Formula & Symmetry & Theory & Result \\
\hline
K4YSb3Te8 & R-3m, no. 166 & r²SCAN+rVV10 & theoretical bandgap energy 0.97 eV \\
TlBa6Ru4NbO18 & P-3m1 & r²SCAN+rVV10 & volume 14.9 Å³ per atom \\
Tl2TiF6 & P-3m1, no. 164 & PBEsol & volume 16.0 Å³ per atom \\
BiAs2P7 & P21/c, no. 14 & HSE06 & theoretical smallest direct gap 2.37 eV; theoretical band gap including spin-orbit coupling 2.17 eV; volumetric mass density 3.29 g/cm³ \\